Computed values

Task: estimate the r²SCAN-D4/SMD//B3LYP-D4 with no outer waters result for the aqueous conversion of [YF(H2O)7]²⁺ (dodecahedral, singlet) to [YF(H2O)6]²⁺ (pentagonal bipyramidal, singlet) (balanced by liquid water) (remark: not checked against measurements).
Answer: Gibbs energy change under standard-state conditions at 25 °C 16.9 kJ mol⁻¹

Task: estimate the ωB97M-V/SMD//B3LYP-D4 with no outer waters result for the aqueous conversion of [In(C4H13N3)(H2O)3]³⁺ (distorted octahedral, singlet, ligand bound by 3 amine N) to [In(C4H14N3)(OH)(H2O)3]³⁺ (octahedral, singlet, ligand bound by 2 amine N, protonated at amine N) (balanced by liquid water; ligand, in any protonation state: diethylenetriamine) (remark: not checked against measurements).
Answer: Gibbs energy change under standard-state conditions at 25 °C 6.5 kJ mol⁻¹

Task: estimate the ωB97M-V/SMD//B3LYP-D4 with no outer waters result for the aqueous conversion of [MoO3(C2H4NO2)(H2O)]⁻ (distorted octahedral, singlet, ligand bound by 1 amine N and 1 carboxyl O) to [MoO2(C2H4NO2)(OH)2]⁻ (octahedral, singlet, ligand bound by 1 amine N and 1 carboxyl O) (balanced by liquid water; ligand, in any protonation state: glycinate) (remark: not checked against measurements).
Answer: Gibbs energy change under standard-state conditions at 25 °C 5.8 kJ mol⁻¹

Task: estimate the ωB97M-V/SMD//B3LYP-D4 with no outer waters result for the aqueous conversion of [La(C2H6O7P2)(H2O)6]⁺ (square antiprismatic, singlet, ligand bound by 2 phosphoryl O, protonated at alcohol O and phosphoryl O ×2) to [La(C2H6O7P2)(H2O)6]⁺ (dodecahedral, singlet, ligand bound by 2 phosphoryl O, protonated at alcohol O and phosphoryl O ×2) (ligand, in any protonation state: 1-hydroxyethane-1,1-diphosphonate) (remark: not checked against measurements).
Answer: Gibbs energy change under standard-state conditions at 25 °C 1.7 kJ mol⁻¹

Task: estimate the r²SCAN-D4/SMD//B3LYP-D4 with no outer waters result for the aqueous conversion of [Bi(NO3)(H2O)7]²⁺ (square antiprismatic, singlet, ligand bound by 1 O) to [Bi(NO3)(H2O)6]²⁺ (dodecahedral, singlet, ligand bound by 2 O) (balanced by liquid water; ligand, in any protonation state: nitrate) (remark: not checked against measurements).
Answer: Gibbs energy change under standard-state conditions at 25 °C -3.7 kJ mol⁻¹

Task: estimate the LC-ωPBE-D3(BJ)/SMD//B3LYP-D4 with no outer waters result for the aqueous conversion of [Sb(C3H2O4)(OH)2(H2O)]⁻ (seesaw, singlet, ligand bound by 1 carboxyl O) to [Sb(C3H2O4)(OH)2]⁻ (seesaw, singlet, ligand bound by 2 carboxyl O) (balanced by liquid water; ligand, in any protonation state: malonate) (remark: not checked against measurements).
Answer: Gibbs energy change under standard-state conditions at 25 °C -14.2 kJ mol⁻¹

Task: estimate the LC-ωPBE-D3(BJ)/SMD//B3LYP-D4 with no outer waters result for the aqueous conversion of [TiO(C2H4O2)(H2O)4]²⁺ (distorted octahedral, singlet, ligand bound by 1 carboxyl O, protonated at carboxyl O) to [TiO(C2H4O2)(H2O)5]²⁺ (pentagonal bipyramidal, singlet, ligand bound by 1 carboxyl O, protonated at carboxyl O) (balanced by liquid water; ligand, in any protonation state: acetate) (remark: not checked against measurements).
Answer: Gibbs energy change under standard-state conditions at 25 °C 38.3 kJ mol⁻¹

Task: estimate the r²SCAN-D4/SMD//B3LYP-D4 with no outer waters result for the aqueous conversion of [RuF5(OH)]³⁻ (octahedral, doublet) to [RuF5(OH)]³⁻ (octahedral, quartet) (remark: not checked against measurements).
Answer: Gibbs energy change under standard-state conditions at 25 °C 61.2 kJ mol⁻¹

Q: What does LC-ωPBE-D3(BJ)/SMD//B3LYP-D4 with no outer waters give for the aqueous conversion of [Cu(C3H6NO3)(H2O)2] (distorted seesaw, singlet, ligand bound by 1 alcohol OH and 1 amine N, protonated at coordinated alcohol O) to [Cu(C3H6NO3)(H2O)] (T-shaped, singlet, ligand bound by 1 amine N and 1 carboxyl O, protonated at alcohol O) (balanced by liquid water; ligand, in any protonation state: L-serinate) (remark: not checked against measurements; a structure keeps a stray imaginary mode)?
A: The Gibbs energy change under standard-state conditions at 25 °C is -13.6 kJ mol⁻¹.

Task: estimate the PBE0-D3(BJ)/SMD//B3LYP-D4 with no outer waters result for the aqueous conversion of [FeCl2(H2O)4] (octahedral, quintet) to [FeCl2(H2O)2] (tetrahedral, quintet) (balanced by liquid water) (remark: not checked against measurements).
Answer: Gibbs energy change under standard-state conditions at 25 °C -13.7 kJ mol⁻¹

Task: estimate the LC-ωPBE-D3(BJ)/SMD//B3LYP-D4 with no outer waters result for the aqueous conversion of [GeF(OH)3(H2O)] (trigonal bipyramidal, singlet) to [GeF(OH)3] (tetrahedral, singlet) (balanced by liquid water) (remark: not checked against measurements).
Answer: Gibbs energy change under standard-state conditions at 25 °C -10.9 kJ mol⁻¹

Task: estimate the PBE0-D3(BJ)/SMD//B3LYP-D4 with no outer waters result for the aqueous conversion of [Ru(C6H6NO6)(H2O)2] (octahedral, doublet, ligand bound by 1 amine N and 3 carboxyl O) to [Ru(C6H7NO6)(OH)(H2O)2] (octahedral, doublet, ligand bound by 1 amine N and 2 carboxyl O, protonated at carboxyl O) (balanced by liquid water; ligand, in any protonation state: nitrilotriacetate) (remark: not checked against measurements).
Answer: Gibbs energy change under standard-state conditions at 25 °C 24.7 kJ mol⁻¹

Task: estimate the LC-ωPBE-D3(BJ)/SMD//B3LYP-D4 with no outer waters result for the aqueous conversion of [Cu(C2H4N4)(OH)(H2O)3]⁺ (square pyramidal, doublet, ligand bound by 1 ring N, protonated at ring N) to [Cu(C2H3N4)(H2O)4]⁺ (square pyramidal, doublet, ligand bound by 1 ring N) (balanced by liquid water; ligand, in any protonation state: 3-amino-1,2,4-triazole) (remark: not checked against measurements).
Answer: Gibbs energy change under standard-state conditions at 25 °C 12.3 kJ mol⁻¹

Task: estimate the r²SCAN-D4/SMD//B3LYP-D4 with no outer waters result for the aqueous conversion of [Hg(NH3)3(H2O)2]²⁺ (trigonal bipyramidal, singlet) to [Hg(NH3)3(H2O)]²⁺ (tetrahedral, singlet) (balanced by liquid water) (remark: not checked against measurements).
Answer: Gibbs energy change under standard-state conditions at 25 °C -4.7 kJ mol⁻¹

Q: What does LC-ωPBE-D3(BJ)/SMD//B3LYP-D4 with no outer waters give for the aqueous conversion of [WO(C2H2O3)(OH)2(H2O)] (distorted octahedral, singlet, ligand bound by 1 alcohol O and 1 carboxyl O) to [WO2(C2H3O3)(OH)] (trigonal bipyramidal, singlet, ligand bound by 1 alcohol O and 1 carboxyl O, protonated at carboxyl O) (balanced by liquid water; ligand, in any protonation state: glycolate) (remark: not checked against measurements)?
A: The Gibbs energy change under standard-state conditions at 25 °C is 16.7 kJ mol⁻¹.

Task: estimate the r²SCAN-D4/SMD//B3LYP-D4 with no outer waters result for the aqueous conversion of [NbO2(OH)3]²⁻ (distorted trigonal bipyramidal, singlet) to [NbO3(OH)]²⁻ (tetrahedral, singlet) (balanced by liquid water) (remark: not checked against measurements).
Answer: Gibbs energy change under standard-state conditions at 25 °C 15.2 kJ mol⁻¹

Q: What does PBE0-D3(BJ)/SMD//B3LYP-D4 with no outer waters give for the aqueous conversion of [CeF3(H2O)5]⁺ (dodecahedral, singlet) to [CeF3(H2O)6]⁺ (tricapped trigonal prismatic, singlet) (balanced by liquid water) (remark: not checked against measurements)?
A: The Gibbs energy change under standard-state conditions at 25 °C is 22.6 kJ mol⁻¹.

Q: What does r²SCAN-D4/SMD//B3LYP-D4 with no outer waters give for the aqueous conversion of [NbOCl(OH)4]²⁻ (distorted octahedral, singlet) to [NbO2Cl(OH)2]²⁻ (trigonal bipyramidal, singlet) (balanced by liquid water) (remark: not checked against measurements)?
A: The Gibbs energy change under standard-state conditions at 25 °C is 10.8 kJ mol⁻¹.

Q: What does ωB97M-V/SMD//B3LYP-D4 with no outer waters give for the aqueous conversion of [Mg(HO2)(OH)(H2O)3] (trigonal bipyramidal, singlet, ligand bound by 1 O, protonated at O) to [Mg(HO2)(OH)(H2O)2] (trigonal bipyramidal, singlet, ligand bound by 1 O and 1 OH, protonated at coordinated O) (balanced by liquid water; ligand, in any protonation state: peroxide) (remark: not checked against measurements)?
A: The Gibbs energy change under standard-state conditions at 25 °C is 1.4 kJ mol⁻¹.

Task: estimate the r²SCAN-D4/SMD//B3LYP-D4 with no outer waters result for the aqueous conversion of [Ru(HO2)2(OH)2(H2O)2] (octahedral, triplet, ligand bound by 2 O, protonated at O ×2) to [Ru(HO2)(O2)(OH)(H2O)2] (trigonal bipyramidal, singlet, ligand bound by 2 O, protonated at O) (balanced by liquid water; ligand, in any protonation state: peroxide) (remark: not checked against measurements).
Answer: Gibbs energy change under standard-state conditions at 25 °C 10.5 kJ mol⁻¹

Task: estimate the r²SCAN-D4/SMD//B3LYP-D4 with no outer waters result for the aqueous conversion of [Sb(OH)(H2O)4]²⁺ (distorted square pyramidal, singlet) to [Sb(OH)(H2O)3]²⁺ (seesaw, singlet) (balanced by liquid water) (remark: not checked against measurements).
Answer: Gibbs energy change under standard-state conditions at 25 °C 10.4 kJ mol⁻¹

Q: What does LC-ωPBE-D3(BJ)/SMD//B3LYP-D4 with no outer waters give for the aqueous conversion of [La(OH)(H2O)7]²⁺ (dodecahedral, singlet) to [La(OH)(H2O)6]²⁺ (pentagonal bipyramidal, singlet) (balanced by liquid water) (remark: not checked against measurements)?
A: The Gibbs energy change under standard-state conditions at 25 °C is -0.9 kJ mol⁻¹.

Q: What does r²SCAN-D4/SMD//B3LYP-D4 with no outer waters give for the aqueous conversion of [Zn(C2H3N3)2(H2O)4]²⁺ (octahedral, singlet, ligand bound by 2 ring N, protonated at ring N ×2) to [Zn(C2H3N3)2(H2O)2]²⁺ (tetrahedral, singlet, ligand bound by 2 ring N, protonated at ring N ×2) (balanced by liquid water; ligand, in any protonation state: 1,2,4-triazole) (remark: not checked against measurements)?
A: The Gibbs energy change under standard-state conditions at 25 °C is 5.8 kJ mol⁻¹.

Task: estimate the r²SCAN-D4/SMD//B3LYP-D4 with no outer waters result for the aqueous conversion of [ReOF5(H2O)] (pentagonal bipyramidal, singlet) to [ReOF5] (octahedral, singlet) (balanced by liquid water) (remark: not checked against measurements).
Answer: Gibbs energy change under standard-state conditions at 25 °C -5.4 kJ mol⁻¹

Task: estimate the r²SCAN-D4/SMD//B3LYP-D4 with no outer waters result for the aqueous conversion of [VO2F2]⁻ (tetrahedral, singlet) to [VO2F2(H2O)]⁻ (trigonal bipyramidal, singlet) (balanced by liquid water) (remark: not checked against measurements).
Answer: Gibbs energy change under standard-state conditions at 25 °C 22.6 kJ mol⁻¹

Q: What does LC-ωPBE-D3(BJ)/SMD//B3LYP-D4 with no outer waters give for the aqueous conversion of [Ni(NO3)(OH)(H2O)4] (octahedral, triplet, ligand bound by 1 O) to [Ni(NO3)(OH)(H2O)3] (square pyramidal, triplet, ligand bound by 1 O) (balanced by liquid water; ligand, in any protonation state: nitrate) (remark: not checked against measurements)?
A: The Gibbs energy change under standard-state conditions at 25 °C is 7.6 kJ mol⁻¹.

Task: estimate the PBE0-D3(BJ)/SMD//B3LYP-D4 with no outer waters result for the aqueous conversion of [Ge(C4H4O6)(OH)3(H2O)]⁻ (distorted octahedral, singlet, ligand bound by 1 alcohol O and 1 carboxyl O, protonated at alcohol O and carboxyl O) to [Ge(C4H4O6)(OH)3]⁻ (trigonal bipyramidal, singlet, ligand bound by 1 alcohol O and 1 carboxyl O, protonated at alcohol O and carboxyl O) (balanced by liquid water; ligand, in any protonation state: L-tartrate) (remark: not checked against measurements).
Answer: Gibbs energy change under standard-state conditions at 25 °C -21.8 kJ mol⁻¹

Task: estimate the r²SCAN-D4/SMD//B3LYP-D4 with no outer waters result for the aqueous conversion of [Hg(SO4)(H2O)5] (octahedral, singlet, ligand bound by 1 sulfuryl O) to [Hg(SO4)(H2O)3] (seesaw, singlet, ligand bound by 1 sulfuryl O) (balanced by liquid water; ligand, in any protonation state: sulfate) (remark: not checked against measurements).
Answer: Gibbs energy change under standard-state conditions at 25 °C 13.0 kJ mol⁻¹

Q: What does ωB97M-V/SMD//B3LYP-D4 with 12 explicit outer waters and a learned potential's vibrations give for the aqueous conversion of [TiO(C2H3O2)(OH)2(H2O)2]⁻ (octahedral, singlet, ligand bound by 1 carboxyl O) to [Ti(C2H3O2)(OH)4]⁻ (trigonal bipyramidal, singlet, ligand bound by 1 carboxyl O) (balanced by liquid water; ligand, in any protonation state: acetate) (remark: not checked against measurements; unsure by about 10 kJ/mol)?
A: The Gibbs energy change under standard-state conditions at 25 °C is 12.0 kJ mol⁻¹.

Task: estimate the r²SCAN-D4/SMD//B3LYP-D4 with no outer waters result for the aqueous conversion of [Y(HO2)3(H2O)3] (roughly capped square antiprismatic, singlet, ligand bound by 3 O and 3 OH, protonated at coordinated O ×3) to [Y(HO2)3(H2O)2] (dodecahedral, singlet, ligand bound by 3 O and 3 OH, protonated at coordinated O ×3) (balanced by liquid water; ligand, in any protonation state: peroxide) (remark: not checked against measurements).
Answer: Gibbs energy change under standard-state conditions at 25 °C 8.8 kJ mol⁻¹

Q: What does ωB97M-V/SMD//B3LYP-D4 with no outer waters give for the aqueous conversion of [Fe(NH2OH)3(H2O)3]³⁺ (octahedral, sextet, ligand bound by 3 O on N, protonated at amine N ×3) to [Fe(NH2OH)3(H2O)3]³⁺ (octahedral, doublet, ligand bound by 3 O on N, protonated at amine N ×3) (ligand, in any protonation state: hydroxylamine) (remark: not checked against measurements)?
A: The Gibbs energy change under standard-state conditions at 25 °C is 63.7 kJ mol⁻¹.

Task: estimate the LC-ωPBE-D3(BJ)/SMD//B3LYP-D4 with no outer waters result for the aqueous conversion of [CeF3(H2O)3] (distorted octahedral, doublet) to [CeF3(H2O)2] (trigonal bipyramidal, doublet) (balanced by liquid water) (remark: not checked against measurements).
Answer: Gibbs energy change under standard-state conditions at 25 °C -5.1 kJ mol⁻¹